DFT results

| Compound | Symmetry | Method | Result |
|---|---|---|---|
| tetragonal La2ZrAu3Al4 | P-4m2 | r2SCAN meta-GGA | density of states at the Fermi energy including spin-orbit interaction 0.51 per eV per atom |
| Ca4IrZn | C2/c | r2SCAN meta-GGA | density of states at the Fermi energy including spin-orbit interaction 0.56 per eV per atom; E_coh (SOC) 2.97 eV atom⁻¹ |
| tetragonal Ta4Rh5Zn | P4/mmm | r2SCAN meta-GGA | density of states at the Fermi energy including spin-orbit interaction 0.73 per eV per atom; E_coh (SOC) 6.30 eV atom⁻¹ |
| tetragonal Sc2RhSn | P4/mmm | r2SCAN meta-GGA | density of states at the Fermi energy including spin-orbit interaction 0.51 per eV per atom |
| monoclinic Y10Sb3Se7 | C2/m | r²SCAN+rVV10 | density of states at the Fermi energy including spin-orbit interaction 0.44 per eV per atom |
| TaMn2Ga5 | I4/mmm | r2SCAN meta-GGA | density of states at the Fermi energy including spin-orbit interaction 0.40 per eV per atom |
| orthorhombic Ti3Ir2Cu | Cmmm | r2SCAN meta-GGA | density of states at the Fermi energy including spin-orbit interaction 0.49 per eV per atom; E_coh (SOC) 5.80 eV atom⁻¹ |
| Ni8Te | I4/mmm | r2SCAN meta-GGA | density of states at the Fermi energy including spin-orbit interaction 1.12 per eV per atom |
| orthorhombic Pd3Au2Sb | Cmmm | r2SCAN meta-GGA | density of states at the Fermi energy including spin-orbit interaction 0.51 per eV per atom |
| tetragonal TiV5W4 | P4/mmm | r2SCAN meta-GGA | density of states at the Fermi energy including spin-orbit interaction 0.95 per eV per atom; E_coh (SOC) 5.85 eV atom⁻¹ |
| monoclinic La3Sc7Pt4 | C2/m | r2SCAN meta-GGA | density of states at the Fermi energy including spin-orbit interaction 1.10 per eV per atom; E_coh (SOC) 5.11 eV atom⁻¹ |
| tetragonal Ti5NiIr4 | P4/mmm | r2SCAN meta-GGA | density of states at the Fermi energy including spin-orbit interaction 0.95 per eV per atom; E_coh (SOC) 6.15 eV atom⁻¹ |